Computed values

a single Hf adatom at a close-packed step of Cu(100); DFT (PBEsol) (remark: the same calculation in r2SCAN+rVV10 missed its lab check on barriers; the adatom is metastable, as it's lower once it enters or rearranges the surface); hopping barrier on the upper terrace 0.626 eV; hopping barrier along the step's foot 0.351 eV; barrier for descending the step by a hop, from its upper edge 1.454 eV; Ehrlich-Schwoebel barrier by a hop (descent saddle less terrace saddle) 1.050 eV; barrier for descending the step by exchange, from its upper edge 0.289 eV; Ehrlich-Schwoebel barrier by exchange (descent saddle less terrace saddle) -0.115 eV
Al3GaP4 (P-43m, no. 215), bismuth incorporated on the aluminum sublattice, ordered alloy, elemental reference states for all atomic chemical potentials; rev-vdW-DF2 with HSE06 band edges (remark: not checked against measurements); formation energy with Fermi level in mid gap 3.19 eV; most stable charge with Fermi level in mid gap 1 e
Ni3Si (Pm-3m, no. 221), L1_2 structure, uniaxial tension along [100], all other stress components relaxed; DFT (r2SCAN) (remark: this method missed its lab check; run without spin, though a magnetic state lies lower at the highest stress; in r2SCAN an instability sets in before the peak); ideal tensile strength (first peak of the true stress) 43.6 GPa; ratio of the ideal strength to the Young's modulus 0.186
non-crystalline Ga-Zn oxide of metal composition Ga:Zn = 1:2, Zn atom (bonded to 4 O and 1 H; to 4 O without the defect; 1.90 Å from the defect) at interstitial H (charge -1; as H on metal; nearest metals Zn at 1.7 Å, Zn at 1.8 Å, Zn at 1.9 Å, Zn at 2.6 Å and Zn at 3.3 Å); LAK on r²SCAN geometries (remark: such values missed their lab check; a learned potential made the glass; usually not the lowest form at this charge); quadrupole coupling C_Q of ⁶⁷Zn 14.6 MHz
CoSi (P213, no. 198), unsupported 1.75-nm-thick nanosheet with (100) faces, made, 32 atomic layers thick, Co/Si termination on both sides, each cut 0.87 Å above the adjacent Co/Si layer, ordered H adsorption on the top side at a coverage of 5.2 atoms/nm²; RPBE on rescaled r²SCAN geometries (remark: not checked against measurements); adsorption energy per H atom (against ½ H2, negative if bound, without zero-point energy) -0.08 eV
TiCl4* → TiCl3* + Cl* step on Al-terminated Al3Ti(110) at a CH3 precoverage of 7.1 nm⁻², surface cell area 1.4 nm²; r²SCAN+rVV10//rev-vdW-DF2 (remark: the same calculation in rev-vdW-DF2 missed its lab check on clean surfaces' barriers; the layer has a lower arrangement that the search missed; the surface itself rearranges; the layer rearranges into a higher form than its reference, and a lower one may exist; the search may have missed a lower arrangement of the layer; the layer is metastable; getting through the layer probably has a higher barrier; only an estimate, as no saddle converged); activation barrier from the adsorbed reactant 0.11 eV; energy of the transition state relative to the gas-phase reactant -0.25 eV
a proton bound to N at the 180° domain wall on (21-30) in wurtzite AlN, an IDB* with a kink every 2½ cells, whose step moves those kinks, charge +1, one defect per 123 Å² of wall; r²SCAN+rVV10 (remark: not checked against measurements; a lower path may be missing; uncorrected for its images' field, which can attract the wall); barrier for the wall to step through the defect (easier direction) 0.986 eV; barrier for the wall to step through the defect (harder direction) 0.987 eV; highest overall climb for the wall to pass the defect (easier direction) 2.071 eV; highest overall climb for the wall to pass the defect (harder direction) 2.139 eV
amorphous In-Ga-Zn-O (In:Ga:Zn = 3:1:2), O atom (neighbours In at 2.06 Å (which has 6 O), Zn at 2.12 Å (5 O), Zn at 2.17 Å (5 O), In at 2.19 Å (4 O); H at 2.17 Å; 2.17 Å from the defect) at an O vacancy with one H 2.3 Å away (charge -1; as H on metal; the missing O was bonded to 3 In and 1 Ga; the metals nearest to the vacant site are Ga at 1.8 Å, In at 2.1 Å, In at 2.3 Å, In at 2.7 Å and Zn at 3.0 Å); LAK ΔSCF on r²SCAN geometries (remark: not checked against measurements; a learned potential made the glass; the structure isn't a minimum in HSE06; it may ionize in a larger cell; metals trap two of the electrons, and in HSE06 such forms are almost never as stable as charge +1; without the cell's charged background, about 0.2 eV higher per unit of positive charge); core-level O 1s binding-energy shift (relative to its element's mean in the defect-free film) -1.03 eV
*MoHF5 → *MoF5 + *H over Mo(110); harmonic transition-state theory on r²SCAN+rVV10//rev-vdW-DF2 (remark: the same calculation in rev-vdW-DF2 missed its lab check on barriers; the saddle is mainly another motion than the bond's breaking); log10 of the backward rate constant in s⁻¹ (300 °C, per site at unit coverages) 0.3
SiH3N(CH3)2 adsorbed on Si-terminated MnP-type RhSi(011) (axes b < a < c) precovered with 3.8 N(CH3)2 per nm², surface cell area 1.58 nm²; RPBE//rev-vdW-DF2 (remark: the same calculation in rev-vdW-DF2 missed its lab check on clean surfaces; an adsorbed state may be short-lived; it may split as it lands); adsorption energy (negative if bound) 0.60 eV
MgO (Fm-3m), Ti on Mg's site next to a vacancy of Mg, in its lowest form at each charge; DFT (r2SCAN) (remark: the supercell may bias an open shell's anisotropy; not checked against measurements); lowest principal value of the elastic dipole (positive if it expands the crystal) (charge -2, Fermi level at the valence band top) 6.5 eV; middle principal value of the elastic dipole (positive if it expands the crystal) (charge -2, Fermi level at the valence band top) 7.5 eV; highest principal value of the elastic dipole (positive if it expands the crystal) (charge -2, Fermi level at the valence band top) 9.7 eV
clean Ta(110) surface, surface Ta atom (bonded to H and 10 Ta, and to O of the adsorbate; 0.1 Å above the adsorbate-free surface's top heavy atom) beside reacted OH (split into O (on Ta) and H (on Ta)), adsorbed at a surface density of 0.81 × 10¹⁴ per cm²; PBEsol ΔSCF on r²SCAN+rVV10 geometries (remark: other products may be lower); core-level Ta 4f7/2 binding energy (from the Fermi level, calibrated to one measured line) 22.31 eV; core-level Ta 4f7/2 binding-energy shift (relative to the substrate's own line) 0.75 eV